An Ag_i center in rutile GeO2 was studied in r2SCAN, where its Bader charge on Ag for defect charge state q = +3 equals 1.16 e, its Bader charge on Ag for defect charge state q = +2 equals 0.92 e and its Bader charge on Ag for defect charge state q = +1 equals 0.57 e.

An O atom (bonded to 2 Ga and 1 Zn; 3.73 Å from the defect) at an O vacancy (charge +2; the missing O was bonded to 3 Ga and 1 Zn; nearest metals Ga at 2.4 Å, Ga at 2.4 Å, Ga at 2.5 Å, Zn at 2.7 Å and Zn at 3.0 Å) in non-crystalline Ga-Zn oxide of metal composition Ga:Zn = 2:1 was studied in r2SCAN (remark: such values missed their lab check; a learned potential made the glass; includes a lasting rearrangement of the glass), where its ¹⁷O QCC (C_Q) equals 5.37 MHz and its EFG asymmetry parameter η equals 0.16.

Within RPBE//rev-vdW-DF2, the reaction Rh(EtCp)(cod)* → Rh(cod)* + (EtCp)* on Rh(111) precovered with 5.7 NH per nm² (1.57 nm² cell, cod: 1,5-cyclooctadiene) (remark: any barrier to entering the layer is left out; the saddle is mainly another motion than the bond's breaking) is found to have an ETS − E(gas-phase reactant) of 2.57 eV.

Within r2SCAN ΔSCF on r2SCAN+rVV10 geometries, a Cl atom (in Cl3Zr; bonded to Zr; one of 2 alike) of reacted ZrCl4 (split into Cl3Zr (on Al and O) and Cl (on Al)) on bare amorphous Al2O3 substrate (at a coverage of 0.90/nm²) (remark: its lab check passed, but had no case like this; one small patch, and a learned potential made the glass; other products may be lower) is found to have a Cl 2p3/2 core ionization energy (relative to the vacuum level of the surface with no adsorbate, calibrated using one experimental peak) of 204.92 eV.

Within ωB97M-V//r2SCAN+rVV10, the reaction Ga* + 3 F* + 2 HBr(g) → Ga vacancy + GaFBr2(g) + 2 HF(g) at a top Ga atom (originally bonded to 5 F) on GaF3(01-12) at its fivefold site (2.01 nm² cell) (remark: r2SCAN+rVV10 missed its lab check on which materials etch) is found to have an overall reaction energy per atom removed of 3.45 eV.

Within PBE0-D3(BJ)//ωB97X-D3(BJ), the product complex of the gas-phase protolysis Ru(CH2CHCH2)2(cod) + HCl → Ru(CH2CHCH2)(cod)Cl + CH3CHCH2 (singlet; cod: 1,5-cyclooctadiene) (remark: not checked against measurements) is found to have a relative enthalpy ΔH at 298 K (isolated reactants taken as zero) of -67.2 kJ/mol.

Within optB88-vdW//rev-vdW-DF2, HCl on Al-terminated Al3Ta(110) with 9.3 C atoms per nm² preadsorbed (A = 1.4 nm²) (remark: the same calculation in rev-vdW-DF2 missed its lab check on clean surfaces; the surface itself rearranges; an adsorbed state may be short-lived; the layer has a lower arrangement that the search missed; the search may have missed a lower arrangement of the layer; may include a further rebuilding of the surface) is found to have an E_ads (negative if bound) of -0.44 eV and a ΔΔE_ads vs. clean surface (positive = weaker binding) of -0.14 eV.

gaseous GeF3Cl (name: chlorotrifluorogermane) was studied in binary-encounter-Bethe (BEB) theory on G0W0 levels//ωB97X-D3(BJ) (remark: not checked against measurements), where its 200 eV total electron ionisation (EI) cross-section equals 7.59 Å², its 500 eV total electron ionisation (EI) cross-section equals 4.81 Å² and its 1000 eV total electron ionisation (EI) cross-section equals 3.01 Å².

Sodium diffusing by the vacancy mechanism in ScAl [#221] (substitutional on the Sc site, paired with V_Sc) was studied in r2SCAN (remark: this method missed its lab check; the whole cell distorts, so it may depend on the cell's size; an upper bound), where its activation energy for diffusion with a frozen-in vacancy concentration equals 1.71 eV.

An Au_Si-Li_i pair in diamond cubic Si (N↑ − N↓ equivalent to 1 μB at q = -1 and 0 μB at q = -2) was studied in HISS (remark: such barriers missed their lab check, and real ones can be far lower), where its classical electron-capture energy barrier from the crossing of the configuration-coordinate curves, initial charge -1 equals 0.00 eV and its Marcus activation energy for electron capture by the defect in charge state -1 equals 0.00 eV.

A Ga atom (bonded to 5 O at 1.85 to 2.27 Å) in non-crystalline In-Ga oxide of metal composition In:Ga = 1:5 (defect-free quenched configuration #6) was studied in r2SCAN (remark: such values missed their lab check; a learned potential made the glass), where its quadrupole interaction constant C_Q of the ⁷¹Ga nucleus equals -13.7 MHz and its EFG asymmetry parameter η equals 0.52.

Within HSE06//r2SCAN+rVV10, the removal of one surface atom as CCl4(g) on 4H-SiC(000-1) with one H on each top C atom, after adsorbing 6.1 HCl per nm² (cell area 0.98 nm²) (remark: not checked against measurements; a rebuilt layer, which a real surface needn't reach; an upper bound; on the hexagonally stacked one of this polytype's two terraces) is found to have an E_rem, lowest value among the sites found, any ligands sourced from the surface of 9.55 eV.

Within PBEsol on r2SCAN+rVV10 geometries, a short-circuited Mo(110)/wurtzite Ga0.67Sc0.33N(0001)/Mo(110) capacitor (8 cation planes thick, ordered alloy with zigzag chains of the minority cation, bcc Mo strained to the film, single domain) (remark: the same calculation in HSE06 missed its lab check; the electrode is strained by up to 5.2%; an interface reacted) is found to have a conduction-band offset from the electrode Fermi level (P away from the interface) of 1.08 eV, an electron SBH at the interface on the head side of the polarization vector of 1.18 eV, a hole barrier height for polarization directed away from the interface of 1.95 eV and a Schottky barrier for holes ΦBp (P toward the contact) of 1.85 eV.

the aqueous cleavage of the Si-C bond of SiF3-C≡CH (a cluster model of a low-k film, as made or after a plasma) by water (associative reaction in pure water with 3 more waters included explicitly) was studied in DLPNO-CCSD(T)/CBS//B3LYP-D4 plus ωB97M-V/SMD solvation (remark: this method missed its lab check), where its effective activation Gibbs energy at 25 °C (maximum rise above the lowest preceding minimum, reactants included) equals 93.6 kJ/mol and its log10(k_Eyring/s⁻¹) per bond at 25 °C in pure water equals -3.6.

Within rev-vdW-DF2, the reaction Cu(dmap)2(g) + [Al(N(CH3)2)3]2(g) → Cu(s) + 2 Al(N(CH3)2)2(dmap)(g) + 2 CH3NCH2(g) + H2(g) (dmap: 1-dimethylamino-2-propoxide) (remark: this method missed its lab check, putting depositions too far uphill) is found to have an E_elec(products) − E_elec(reactants) of 0.26 eV, a Gibbs free energy of reaction at 200 °C and 1 bar partial pressure of each gas of -2.52 eV, a Gibbs free energy of reaction at 300 °C and 1 bar partial pressure of each gas of -3.02 eV and a Gibbs free energy of reaction at 400 °C and 1 bar partial pressure of each gas of -3.52 eV.

A B_N-Be_B pair in hexagonal BN (at the measured lattice, charge 0, spin 1/2, about Cs symmetry, nucleus: B with 2 B at 1.59 Å, part of the defect and with the most spin) was studied in PBEsol on HSE06 geometries, where its a_iso(¹¹B) equals 70.2 MHz, its b(¹¹B) (A∥ = a + 2b) equals 30.5 MHz, its ¹¹B nuclear quadrupole coupling eQV_zz/h equals -5.94 MHz and its spin-up minus spin-down electron count in the atom's Voronoi cell equals 0.500 electrons.

One impact of a neutral 50 eV Ar atom on fluorinated monoclinic HfO2(-111), with 18.3 F per nm² (incident along the normal, aimed at a point 0.1 Å from the highest Hf atom, on a line that passes 0.54 Å from F 1.8 Å above the top and 0.10 Å from Hf at the top, slab at 0 K) was studied in r2SCAN molecular dynamics (remark: not checked against measurements; the total energy wasn't well conserved; one trajectory, not a mean), where its kinetic energy of the reflected argon atom equals 8.30 eV, its retained energy fraction of reflected Ar equals 16.6 % and its kinetic energy of the F ejected from the front equals 5.95 eV.

the second transition state in the aqueous cleavage of the Si-N bond of SiF2-NH in the ring SiF2NH(SiH2NH) (a cluster model of silicon nitride) by F⁻ (3 further explicit waters, etchant at 1 mol/L, associative path; at this point: H transfer) was studied in ωB97M-V/SMD//B3LYP-D4, where its Wiberg bond order (WBO) of the silicon–nitrogen bond to the leaving group equals 0.75, its charge of the central Si in Knizia's intrinsic atomic orbital scheme equals 1.95 e and its net atomic charge of the leaving N from IAO population analysis equals -1.19 e.

Y on Zr's site next to interstitial H in HfZrO4 [Pc] (polar orthorhombic phase, Hf and Zr in alternate (001) planes, charge +1, spin 1/2, about C1 symmetry, nucleus: Hf with 7 O at 2.05 to 2.22 Å, 2.15 Å from the atom with the most spin) was studied in DD-PBE0 on HSE06 geometries (remark: a lower, rearranged state exists; the isotropic part lacks core polarization), where its Hf-177 isotropic HFCC equals -21.1 MHz and its axial part (A∥ − A_iso)/2 of the ¹⁷⁷Hf hyperfine tensor equals 0.67 MHz.

Within HISS, a regular Si-Si bond with added NH near the interface of SiO2 on Si0.5Ge0.5(001) strained to Si (within Si0.5Ge0.5, 1.6 Å from interface no. 1) (remark: one site in one model; shallow levels aren't counted; a lower structure may be missing) is found to have a thermodynamically stable charge state for all Fermi levels in the Si0.5Ge0.5 gap of 0.00 e.

Within transition-state theory on PBEsol with r2SCAN+rVV10's prefactor, a single Ni adatom on Mo(110) under 3% of biaxial compression (remark: not checked against measurements) is found to have a site-to-site jump frequency per path along the easiest direction at 25 °C of 61000 s⁻¹, a site-to-site jump frequency per path along the easiest direction at 100 °C of 1.9e+06 s⁻¹, a site-to-site jump frequency per path along the easiest direction at 250 °C of 9.8e+07 s⁻¹ and a site-to-site jump frequency per path along the easiest direction at 400 °C of 8.6e+08 s⁻¹.

Within transition-state theory on rev-vdW-DF2//r2SCAN+rVV10, the etch step (*N)2(*NH)SiF + HF(g) + H2O(g) → (*N)2SiF2···*NH2 + H2O(g) (HF adding across the Si-N back bond (to *NH), with H2O as the proton's relay; biaxially strained by -2%) on β-Si3N4(0001) surface with 6.0 NH2 groups and 6.0 NH groups per nm² (in-plane cell area of 1.44 nm²) (remark: r2SCAN+rVV10 missed its lab check on barriers; other bonds change too; the products lie above the transition state) is found to have a log10 of the rate constant in s⁻¹ for reaction from the adsorbed state at 25 °C of -9.6, a log10 of the rate constant in s⁻¹ for reaction from the adsorbed state at 250 °C of -0.2 and a log10 of the rate constant in s⁻¹ for reaction from the adsorbed state at 600 °C of 4.7.

Within ωB97M-V//ωB97X-D3(BJ), the gas-phase dissociation Zr(tBu)(OMe)3⁻ → Zr(tBu)(OMe)2⁻ + OCH3 (remark: not checked against measurements; the ion is at best metastable) is found to have a reaction energy for dissociation at 0 K of 4.43 eV.

Within harmonic transition-state theory on optB88-vdW//rev-vdW-DF2, the reaction Ru(C2H5)Cp(CO)2* → Ru(C2H5)(CO)2* + (Cp)* on Ru(10-15) precovered with 8.9 O per nm² (A = 1.69 nm²) (remark: the same calculation in rev-vdW-DF2 missed its lab check on clean surfaces' barriers; the layer rearranges into a higher form than its reference, and a lower one may exist; the layer has a lower arrangement that the search missed; the search may have missed a lower arrangement of the layer; DFT didn't follow the whole path; may be too fast, as any rise to the separated fragments isn't counted) is found to have a 200 °C forward rate constant, log10(k/s⁻¹) of -5.7, a 300 °C forward rate constant, log10(k/s⁻¹) of -2.4 and a 400 °C forward rate constant, log10(k/s⁻¹) of -0.1.